First-principles data

* CsCr5Se8 in C2/m, at 0.5 GPa: DFT (PBEsol) total magnetic moment per atom 1.1 Bohr magnetons per atom
* TaMo2N3 in R32: DFT (PBEsol) bulk modulus 371 GPa